Calculated properties

crystal & system & method & remark & ΔE‡ (from the adsorbed state) [eV] & energy of the transition state above the separated reactants [eV] & reverse barrier from the adsorbed products [eV] & ΔE‡_overall, largest rise from any state to a subsequent one, desorption step included [eV] \\
\hline
OH-terminated α-cristobalite SiO$_2$(101), 4.9 single SiOH/nm² & reaction O-SiMe3* + MoO2Cl2 → O-MoO2Cl* + SiMe3Cl (inhibitor's displacement; following O-H* + SiMe3(NMe2) → O-SiMe3* + HNMe2; the grafted Si is bonded to one O of the surface), surface supercell of 1.63 nm² & ωB97M-V//r2SCAN+rVV10 & not checked against measurements & 1.94 & 1.25 & 1.66 & 1.94 \\